Compound  Case  Theory  Remark  Mean NN distance d$_{NN}$ of Ge [Å]  Displacement of the Ge atom from its ideal lattice site [Å]  Mean radius R$_{1}$ of the replaced atom's first coordination shell in the dopant-free host [Å]
Ge-doped Si (Fd-3m, 7.7×10²⁰ cm⁻³, 1.56 at.% substitutional Ge)  periodic array of neutral dopants, at the undoped r2SCAN lattice, site symmetry -43m  r2SCAN  not checked against measurements  2.392  0.00  2.357
Ge-doped InAs (F-43m, 2.8×10²⁰ cm⁻³, 1.56% of In sites substituted)  periodic array of neutral dopants, at the undoped r2SCAN+rVV10 lattice, site symmetry -43m  r2SCAN  not checked against measurements  2.515  0.00  2.634